Computed values

## pyrite-type PdS2 (Pa-3)
r²SCAN results
ρ_calc: 5.44 g/cm³
decomposition energy ΔEd (compound minus competing phases): 75 meV per atom
cohesive energy (E_coh): 3.61 eV atom⁻¹
DOS at the Fermi level: 0.61 per eV per atom
measured: PdS2 (orthorhombic, Pbca): density = 4.71 g/cm³

## Fe6Si6H (P21)
r²SCAN results
ρ_calc: 6.32 g/cm³
decomposition energy ΔEd (compound minus competing phases): 42 meV per atom
cohesive energy (E_coh): 4.70 eV atom⁻¹
DOS at the Fermi level: 0.15 per eV per atom

## Hg4Fe2In3Cr3O16 (No. 166)
r2SCAN+U results
shear modulus μ: 44 GPa
Young's modulus E: 121 GPa

## ordered NiIn0.5Ga0.5 (No. 25), compare: mixture
RPBE results
RPBE equilibrium volume: 16.64 Å³/atom
ΔEf (RPBE): -0.238 eV atom⁻¹

## Y3ZrO6 (No. 148)
HSE results
calculated direct band gap: 1.08 eV

## ScHf2ZrC4 (R-3m)
r²SCAN results
magnetic moment per atom: 0.00 μB/atom

## LiFe5O8 (No. 212)
r²SCAN results
highest magnetic moment on any atom: 3.78 μB
saturation magnetization: 0.41 T
energy of the lowest non-ferromagnetic order relative to the ferromagnetic state: -394 meV per magnetic atom
measured: saturation magnetisation = 0.39 T (saturation)

## 4H-Ag (P63/mmc)
r2SCAN, harmonic results
phonon cutoff frequency from r2SCAN: 165 1/cm
softest cell-doubling zone-boundary phonon in r2SCAN (imaginary frequencies given as negative): 26 1/cm
upper edge divided by lower edge of the lowest-frequency gap in the r2SCAN phonon spectrum (set to 1 without a gap): 1